We ran PBEsol on HSE06 geometries on the S-F pair (S_O–F_O) in monoclinic hafnium dioxide (charge 0, spin 1/2, on the O site with 3 Hf at a mean 2.08 Å and the O site with 3 Hf at a mean 2.08 Å, about C1 symmetry, nucleus: O with 4 Hf at 2.12 to 2.28 Å, 2.14 Å from the atom with the most spin) (remark: this charge is never the stable one) and found that its isotropic hyperfine interaction with the oxygen-17 nucleus is 1.50 MHz, its axial component of the ¹⁷O hyperfine tensor, (A∥ − A_iso)/2 is -6.07 MHz, its C_Q(¹⁷O) is -0.35 MHz and its integrated spin magnetization in the atom's Voronoi volume is 0.074 electrons.
When the Mg-Mg pair (Mg_Al–Mg_Al) in α-aluminium oxide in No. 167 (charge +1, spin 3/2, about C1 symmetry, nucleus: O with 3 Al at 1.86 to 2.19 Å and 1 Mg at 1.97 Å, 2.95 Å from the atom with the most spin) is calculated with HSE06 hybrid DFT (remark: the ground state is unsure), the isotropic hyperfine interaction with the oxygen-17 nucleus is -13.5 MHz, the axial component of the ¹⁷O hyperfine tensor, (A∥ − A_iso)/2 is -35.8 MHz, the C_Q(¹⁷O) is -12.4 MHz, the quadrupolar asymmetry parameter η_Q is 0.14, the integrated spin magnetization in the atom's Voronoi volume is 0.681 electrons and the site-projected net spin of s character (PAW sphere) is 0.010 electrons.